Calculated properties

| formula | case | functional | remark | result |
|---|---|---|---|---|
| reaction in which HOCl oxidizes the Si-Si bond of the silicon model cluster SiH(SiH<sub>3</sub>)<sub>2</sub>-SiH<sub>3</sub> in water | 3 additional explicit water molecules, 1 M etchant, single-step oxidation | B3LYP-D4/C-PCM | this method missed its lab check | free energy rise between the two structures that determine the ωB97M-V barrier (25 °C) 97.2 kJ/mol |
| aqueous conversion of [Pb(C3H4N2)(H2O)3]²⁺ (distorted seesaw, singlet, ligand bound by 1 ring N, protonated at ring N) to [Pb(C3H4N2)(H2O)2]²⁺ (trigonal pyramidal, singlet, ligand bound by 1 ring N, protonated at ring N) | balanced by liquid water; ligand, in any protonation state: imidazole | PBE0-D3(BJ)/SMD//B3LYP-D4 with no outer waters | not checked against measurements | ΔG° at 25 °C 3.1 kJ/mol |
| ScCl<sub>3</sub> + SiF<sub>2</sub> → Sc(SiClF<sub>2</sub>)Cl<sub>2</sub> (insertion, gas phase) | - | r2SCAN-D4 on a saddle from the learned potential OrbMol-v2 | not checked against measurements; DFT didn't confirm this saddle | zero-point-exclusive TS energy relative to the reactants at infinite separation (S = 0 path, elementary step 2 of 2) -95.7 kJ/mol |
| an O vacancy with added H near the interface of amorphous Al2O3 on amorphous InGaZn4O7 | 0.1 Å into the amorphous Al2O3 from interface 1 | r2SCAN | one site in one model; a nearby site is lower; a lower state of another sort isn't counted; a lower structure may be missing; the passivant doesn't stay bonded at the defect; includes a wider rearrangement of the stack; its depth differs with its charge; not checked against measurements | H binding energy at fixed charge state q = +2 (free-atom reference, positive = bound) 0.80 eV |